First-principles data

- a free-standing (110) film of 8 cation layers cut from polar orthorhombic (Pca21) Hf0.5Zr0.5O2, polar axis c, Hf and Zr in alternate planes, with 3 HF taken up on each face per 37 Å² cell: one-shot HSE06 on r²SCAN+rVV10 orbitals and geometries (remark: not checked against measurements; sensitive to the arrangement of H; the k-mesh can miss a band edge) EA (bulk band edge, mean of both faces) 2.83 eV
- unsupported (001) nanosheet comprising 5 cationic layers of t-HfO2 (P42/nmc), bare slab, Miller indices for a 3.6 × 3.6 × 5.2 Å cell: HSE06 on r²SCAN+rVV10 geometries (remark: not checked against measurements; it may have no barrier to the lower form; only metastable; the k-mesh can miss a band edge) EA (bulk band edge, mean of both faces) 2.76 eV
- isolated slab with 5 metal-atom layers built from bulk ferroelectric Pca21 ZrO2 in the (111) orientation, 46 Å² surface cell with 4 O chemisorbed on each side in a peroxide configuration, polar along [001]: one-shot HSE06 on r²SCAN+rVV10 orbitals and geometries (remark: not checked against measurements; the k-mesh can miss a band edge) electron affinity (EA) based on the bulk conduction band edge, on the face with positive polarisation charge 2.49 eV, electron affinity E_vac − EC (bulk EC, surface with negative bound polarization charge) 3.71 eV
- 6-cation-layer unsupported (001) slab of anatase TiO2 (space group I41/amd), 2×2 supercell, 8 H2O adsorbed on each surface per 57 Å² cell: one-shot HSE06 on r²SCAN+rVV10 orbitals and geometries (remark: not checked against measurements; some molecules are loosely bound and turn easily; sensitive to the arrangement of H; one-shot gaps come out too wide in this compound; the k-mesh can miss a band edge) electron affinity χ (two-surface average) 3.00 eV, calculated electronic band gap (counting any surface states) 3.99 eV